ordered Ge0.375Si0.625 (space group P3m1), neutral vacancy on the Si sublattice (V_Si) (site 5 of 5), calculated in a cell of 32 atoms / PBEsol / average outward movement of the atoms coordinating the defect site -0.576 angstrom / largest displacement of a host atom 2.010 angstrom
PtCuAl3 (space group P3m1), neutral Al-on-Cu antisite, 30-atom cell / PBE / average outward movement of the atoms coordinating the defect site 0.056 angstrom / largest displacement of a host atom 0.139 angstrom
SnGe3Se2Te2 (space group R3m), neutral vacancy on the Se sublattice (V_Se) (next to 3 Ge and 3 Sn), calculated in a cell of 32 atoms / rev-vdW-DF2 / average outward movement of the atoms coordinating the defect site -0.137 angstrom / largest displacement of a host atom 0.226 angstrom
ordered Zr0.25Ti0.75O2 (space group C222), neutral vacancy on the O sublattice (V_O) (site 1 of 3), calculated in a cell of 36 atoms / PBEsol / average outward movement of the atoms coordinating the defect site 0.045 angstrom / largest displacement of a host atom 0.173 angstrom
WMoS3Te (space group P3m1), neutral S-on-Mo antisite, 24-atom cell / PBE+D3(BJ) / average outward movement of the atoms coordinating the defect site 0.042 angstrom / largest displacement of a host atom 0.136 angstrom
TaWS4 (space group P-6m2), neutral vacancy on the W sublattice (V_W), calculated in a cell of 24 atoms / rev-vdW-DF2 / average outward movement of the atoms coordinating the defect site 0.044 angstrom / largest displacement of a host atom 0.086 angstrom
HfZrSi2O8 (space group I-4m2), neutral vacancy on the Si sublattice (V_Si) (site 1 of 2), calculated in a cell of 36 atoms / PBE / average outward movement of the atoms coordinating the defect site 0.076 angstrom / largest displacement of a host atom 0.106 angstrom
pyrochlore In2Mn2O7, neutral vacancy on the Mn sublattice (V_Mn), calculated in a cell of 44 atoms / PBEsol / average outward movement of the atoms coordinating the defect site 0.315 angstrom / largest displacement of a host atom 0.532 angstrom